With GGA-PBE, we obtain for YFe3AlSi (P63/mmc) a volumetric mass density of 5.853 g/cm^3, an average nearest-neighbor distance of 2.525 Å, a lattice parameter a of 5.137 Å, a cell length c of 7.734 Å and an average Fe-site bond length (8 nearest neighbors) of 2.503 Å.
With GGA-PBE, we obtain for Pd3La3TlGa2 intermetallic (P-6, #174) an E_form of -0.62 eV/atom.